First-principles data

argutite (GeO₂), arsenic–silicon defect pair (As(Ge)–Si(Ge)), charge 0, spin 1/2, about C2v symmetry, nucleus: Ge with 6 O at 1.86 to 1.91 Å, 3.48 Å from the atom with the most spin, mean of 2 alike; DD-PBE0 on HSE06 geometries (remark: this charge is never the stable one); ⁷³Ge quadrupolar coupling constant: 18.4 MHz; net spin within the atom's Voronoi cell: 0.005 electrons